{"formula": "CaMgCu₁₇", "sg": "No. 160", "xc": "r2SCAN", "resistivity times mean free path along worst axis [×10⁻¹⁶ Ω m²]": 12.5}
{"formula": "CuAu₆Zn₅", "sg": "No. 65", "xc": "r2SCAN", "resistivity times mean free path along worst axis [×10⁻¹⁶ Ω m²]": 9.27}
{"formula": "La₂YIr₉", "sg": "No. 166", "xc": "r2SCAN", "resistivity times mean free path along worst axis [×10⁻¹⁶ Ω m²]": 17.2}
{"formula": "Ba6PdN", "sg": "C2/m", "xc": "r2SCAN+rVV10", "resistivity times mean free path along worst axis [×10⁻¹⁶ Ω m²]": 74.4, "spin polarisation of current [%]": 32}
{"formula": "Y₃IrPdAl₂Sn₂", "sg": "No. 38", "xc": "r2SCAN", "resistivity times mean free path along worst axis [×10⁻¹⁶ Ω m²]": 31.1}
{"formula": "Sc2Ir3Ga", "sg": "P-3m1", "xc": "r2SCAN", "resistivity times mean free path along worst axis [×10⁻¹⁶ Ω m²]": 188}
{"formula": "LaNi4Sn2", "sg": "I4/mcm", "xc": "r2SCAN", "resistivity times mean free path along worst axis [×10⁻¹⁶ Ω m²]": 21.5}
{"formula": "BaCoIrAs2", "sg": "I-4m2", "xc": "r2SCAN", "resistivity times mean free path along worst axis [×10⁻¹⁶ Ω m²]": 35.1}